r²SCAN gives orthorhombic BaGa2InZn (Imm2) a C_abs/V of a small sphere in water (400–700 nm) of 12 μm²/μm³ and a C_abs/V of a small sphere in water (700–1350 nm) of 5.7 μm²/μm³.
r²SCAN predicts that rhombohedral Ca2LaPt9 (R-3m) has a C_abs/V of a small sphere in water (400–700 nm) of 15 μm²/μm³ and a C_abs/V of a small sphere in water (700–1350 nm) of 4.1 μm²/μm³.
r²SCAN gives rhombohedral Ir3Mg2Si (R-3m) a C_abs/V of a small sphere in water (400–700 nm) of 14 μm²/μm³ and a C_abs/V of a small sphere in water (700–1350 nm) of 4.8 μm²/μm³.
r²SCAN predicts that tetragonal Hf2NbTe (P4/mmm) has a C_abs/V of a small sphere in water (400–700 nm) of 14 μm²/μm³ and a C_abs/V of a small sphere in water (700–1350 nm) of 4.1 μm²/μm³.
r²SCAN gives BaMg3Cu (Pm-3m) a C_abs/V of a small sphere in water (400–700 nm) of 17 μm²/μm³ and a C_abs/V of a small sphere in water (700–1350 nm) of 5.4 μm²/μm³.
r²SCAN+U predicts that Li2FeRh3O8 (R-3m) has a C_abs/V of a small sphere in water (400–700 nm) of 3.5 μm²/μm³ and a C_abs/V of a small sphere in water (700–1350 nm) of 6.9 μm²/μm³.
r²SCAN gives tetragonal Co3Er4Ga16 (P4/mmm) a C_abs/V of a small sphere in water (400–700 nm) of 9.4 μm²/μm³ and a C_abs/V of a small sphere in water (700–1350 nm) of 3.2 μm²/μm³.
r²SCAN gives B33 NiZr (Cmcm) a C_abs/V of a small sphere in water (400–700 nm) of 13 μm²/μm³ and a C_abs/V of a small sphere in water (700–1350 nm) of 4.9 μm²/μm³.